r²SCAN-L gives L12-ordered Pt3Cr a total magnetic moment per atom of 0.70 μB per atom. In the lab, Pt3Cr (Pm-3m) shows a saturation moment per atom of 0.545 μB (Cu3Au type, 0 K, ordered state).
DFT-PBEsol gives tetragonal ZrRb2BrCl5 (I4mm, No. 107) a volume per atom of 29.5 Å³ per atom.
DFT-HSE06 predicts that a slab model of the (110) surface of Ni2W (≈11-Å-thick layer, film plane {111} in the underlying cubic frame, outermost Ni exchanged for Pd) has a theoretical bandgap of 0.00 eV.
DFT-PBEsol predicts that a neutral Ni-site vacancy (V_Ni) (site 1 of 4) in tetragonal ZnNi9Fe2 (P4/mmm, No. 123) (48-atom supercell) has a mean outward displacement of first-shell atoms from the defect site of -0.018 Å and a maximum host-atom displacement Δr_max of 0.075 Å.
DFT-PBEsol gives the (100) surface of HgZn2SSe2 (I-4m2) (6.0 Å film) a theoretical bandgap of 1.17 eV.
DFT-PBEsol gives a slab model of the (010) surface of AlNi5 (≈11-Å-thick layer, film plane {110} in the underlying cubic frame, outermost Ni exchanged for Pt) a total magnetic moment per atom of 0.22 μB per atom.
SCAN+rVV10 gives the (100) tetragonal Sr4Sb2N surface (I4/mmm, No. 139) (d_slab = 12.6 Å) a N(E) within ~0.2 eV of E_F of 0.734 states/eV per atom.
DFT (LDA) predicts that Sn2GeTe3Se (Cm) has a volume per atom of 28.8 Å³ per atom.
HSE12 gives M-type GdTaO4 (C2/c) (remark: doubtful: the k-points may have missed a band edge, or a crossing of bands) a theoretical bandgap of 6.19 eV.
vdW-DF2 gives a neutral As-on-Al antisite (next to 4 As) in InAlPAs (Pmm2) (32-atom cell, from the pure elements) an energy of formation of 2.37 eV.
DFT-PBEsol gives a neutral Te-site vacancy (V_Te) in rhombohedral BiAgTe2 (R-3m, No. 166) (28-atom supercell) a N(E) within ~0.4 eV of E_F of 0.259 states/eV per atom.
DFT-PBEsol predicts that triclinic Al4AuAg3S2Te6 (P1, No. 1) has a conduction-band effective mass of 0.11 m_0.
DFT-PBEsol predicts that trigonal Au2CaBaAs2 (P-3m1, No. 164) (remark: without LO-TO splitting) has a highest Γ-point phonon frequency of 188 cm^-1.
DFT (LDA) gives tetragonal MnCrV4 (P4/mmm, No. 123) a N(E) within ~0.4 eV of E_F of 0.898 states/eV per atom.
DFT-PBEsol predicts that the (101) tetragonal SnAg surface (I4/m, No. 87) (d_slab = 8.9 Å) has a surface energy of 0.57 J/m².
WC predicts that a neutral Au self-interstitial (Au_i) in cubic BiIn7Au4 (P-43m, No. 215) (24-atom supercell) has a N(E) within ~0.4 eV of E_F of 0.357 states/eV per atom.
DFT-PBEsol predicts that a Pb atom occupying an Au lattice site (Pb_Au) (next to 9 Au and 3 Sn) in ζ′-SnAu5 (site fraction 1/20) (remark: doubtful) has a N(E) within ~0.4 eV of E_F of 0.292 states/eV per atom.
BEEF-vdW gives a neutral H interstitial in Li2PbSnS2Se2 (C2) (32-atom cell, from the pure elements) (remark: doubtful: it includes the strain energy of another functional's geometry) an energy of formation of 1.52 eV.
MACE-MPA-0+D3(BJ) (machine-learned potential) predicts that a B atom occupying an Al lattice site (B_Al) in chalcopyrite AlAgS2 (site fraction 1/10) has a substitutional energy of 2.19 eV.
DFT-HSE06 predicts that a neutral Zn-on-In antisite defect (Zn_In) in tetragonal InZn2Au2 (I4/mmm, No. 139) (25-atom supercell, referenced to the pure elements) (remark: doubtful: it includes the strain energy of another functional's geometry) has an energy of formation of 0.29 eV.
DFT-HSE06 predicts that a neutral Ti-on-La antisite defect (Ti_La) in tetragonal Rh2Ti2La (I4/mmm, No. 139) (25-atom supercell, referenced to the pure elements) (remark: doubtful: it includes the strain energy of another functional's geometry) has an energy of formation of 2.19 eV.
DFT-r2SCAN gives a neutral Si self-interstitial (Si_i) in monoclinic Sn4Ge3Si5 (Pm, No. 6) (24-atom supercell, referenced to the pure elements) an energy of formation of 3.15 eV.
MS0 gives the (110) tetragonal ZnBeS2 surface (I-42d, No. 122) (d_slab = 5.4 Å) (remark: doubtful: it includes the strain energy of another functional's geometry) a surface energy of 0.60 J/m².
DFT-PBEsol predicts that rhombohedral InTi2S (R-3m, No. 166) has a N(E) within ~0.4 eV of E_F of 0.800 states/eV per atom, a G_VRH of 55.12 GPa, a Hill Young's modulus E_H of 141.2 GPa, a second-order elastic constant C11 of 179.8 GPa, a second-order elastic constant C12 of 64.42 GPa and a second-order elastic constant C13 of 75.48 GPa.
DFT-PBEsol gives the (101) tetragonal Ra2TeF2 surface (I4/mmm, No. 139) (d_slab = 8.5 Å) a surface energy of 0.47 J/m².
WC gives the (100) tetragonal Sn5Mg2 surface (P4/mbm, No. 127) (d_slab = 10.4 Å) a workfunction of 4.05 eV.
PET-OMat-S (machine-learned potential) predicts that orthorhombic Ni3PtCo2 (Amm2, No. 38) has a bulk modulus K of 188 GPa.
DFT-PBEsol gives the (11-20) trigonal MoNbTi surface (P3m1, No. 156) (d_slab = 4.5 Å) a N(E) within ~0.2 eV of E_F of 1.461 states/eV per atom.
DFT-r2SCAN predicts that a neutral Cr-site vacancy (V_Cr) (site 3 of 3) in monoclinic Cr5CsS8 (C2/m, No. 12) (28-atom supercell) (remark: not the ground state) has a cell spin magnetic moment of 24 μ_B and a largest local spin magnetic moment μ_spin of 2.856 μ_B.
BEEF-vdW predicts that a Ni atom occupying a Pt lattice site (Ni_Pt) in rhombohedral AuPt (R-3m, No. 166) (site fraction 1/16) has a N(E) within ~0.4 eV of E_F of 0.767 states/eV per atom.
AM05 predicts that a neutral Ti-site vacancy (V_Ti) (site 1 of 2) in monoclinic Ti3SiO8 (P2/m, No. 10) (48-atom supercell) (remark: doubtful: the moment doesn't fit the electron count, so bands are partly filled on this k-mesh) has a theoretical widest DOS gap near the Fermi level E_F of 1.646 eV and a theoretical energy gap between occupied and unoccupied states of 0.000 eV.
DFT-r2SCAN predicts that an As atom occupying a Si lattice site (As_Si) (next to 2 Co and 2 Ni) in tetragonal NiCo3Si8 (P4/mmm, No. 123) (site fraction 1/32) has a substitutional energy of 0.93 eV.